Calculated properties

Al at the Σ9 (221)[1-10] symmetric tilt grain boundary in fcc Cu, substituting for Cu, 2.61 solute atoms per nm² by r²SCAN + Landauer transport (remark: this method missed its lab check on pure metals' clean boundaries; the solute hardly binds there; the solute's site lies off the boundary plane; may not be converged) → impurity-induced excess boundary resistance (resistance × area) 0.025 fΩ m², areal resistance 0.274 fΩ m², R̄ 23.8 %, Landauer conductance divided by cross-sectional area 0.8680 ×10¹⁵ S/m²
F atom in an interstitial site of the asymmetric 70° (10 -6 -4 1)/(8 -6 -2 -9) GB in hcp Ru, site no. 11 of 79 in order of increasing energy from a machine-learning potential, 0.99 solutes per nm² by r²SCAN + Landauer transport (remark: this method missed its lab check on pure metals' clean boundaries) → impurity-induced excess boundary resistance (resistance × area) 0.096 fΩ m², areal resistance 0.855 fΩ m², electron reflection coefficient R (mean), (10 -6 -4 1) side incidence 54.7 %, electron reflection coefficient R (mean), (8 -6 -2 -9) side incidence 60.2 %, Landauer conductance divided by cross-sectional area 0.6716 ×10¹⁵ S/m²
Mn at the Σ9 (114)[1-10] symmetric tilt grain boundary in bcc Mo, substituting for Mo, 2.37 solute atoms per nm² by r²SCAN + Landauer transport (remark: this method missed its lab check on pure metals' clean boundaries; what a magnetic solute adds depends strongly on the functional; the functionals differ on the solute's moment; may not be converged) → impurity-induced excess boundary resistance (resistance × area) -0.010 fΩ m², areal resistance 0.881 fΩ m², R̄ 52.0 %, Landauer conductance divided by cross-sectional area 0.5902 ×10¹⁵ S/m²
Ru-site Zn in the Σ5 (310)/[001] symmetric tilt GB of RuAl with the CsCl structure, solute coverage 3.55 atoms/nm² by r²SCAN + Landauer transport (remark: this method missed its lab check on pure metals' clean boundaries; may not be converged) → impurity-induced excess boundary resistance (resistance × area) -0.18 fΩ m², areal resistance 2.21 fΩ m², R̄ 74.3 %, Landauer conductance divided by cross-sectional area 0.3363 ×10¹⁵ S/m²
Cl at the asymmetric 52.2° grain boundary (3 -4 0)/(2 -11 10) (Σ75) in fcc Ir, lowest arrangement found, 3.61 solute atoms per nm² by LAK + Landauer transport (remark: the same calculation in r2SCAN missed its lab check on pure metals' clean boundaries; the solute changed the boundary's structure; a lower structure may exist) → impurity-induced excess boundary resistance (resistance × area) 0.184 fΩ m², areal resistance 0.800 fΩ m², electron reflection coefficient R (mean), (3 -4 0) side incidence 61.7 %, electron reflection coefficient R (mean), (2 -11 10) side incidence 61.1 %, Landauer conductance divided by cross-sectional area 0.7678 ×10¹⁵ S/m²
substitutional Ag (Ni site) at the (110) twin boundary of NiSi in the MnP structure, solute coverage 2.94 atoms/nm² by r²SCAN + Landauer transport (remark: this method missed its lab check on pure metals' clean boundaries; may not be converged) → impurity-induced excess boundary resistance (resistance × area) 0.020 fΩ m², areal resistance 1.20 fΩ m², R̄ 42.0 %, Landauer conductance divided by cross-sectional area 0.3511 ×10¹⁵ S/m²
B at the symmetric Σ9 (221)[1-10] tilt GB in Rh (fcc), at interstitial sites, 1.15 atoms nm⁻² of solute by LAK + Landauer transport (remark: the same calculation in r2SCAN missed its lab check on pure metals' clean boundaries; may not be converged) → impurity-induced excess boundary resistance (resistance × area) 0.015 fΩ m², areal resistance 0.411 fΩ m², R̄ 48.3 %, Landauer conductance divided by cross-sectional area 1.175 ×10¹⁵ S/m²